DFT results

| Formula | Case | Theory | Intrinsic atomic orbital charge on W [e] | Intrinsic atomic orbital charge on the C2HO4 ligand [e] | Intrinsic atomic orbital charge on the C2O4 ligand [e] | Mean intrinsic atomic orbital charge per oxo ligand [e] | Intrinsic atomic orbital charge on the water ligand [e] | Intrinsic atomic orbital charge on the most positive H [e] |
|---|---|---|---|---|---|---|---|---|
| aqueous [WO2(C2HO4)(C2O4)(H2O)]⁻ ion | distorted octahedral, singlet, ligand bound by 3 carboxyl O, protonated at carboxyl O; ligand, in any protonation state: oxalate | ωB97M-V/SMD//B3LYP-D4 with no outer waters | 2.06 | -0.55 | -1.28 | -0.67 | 0.10 | 0.439 |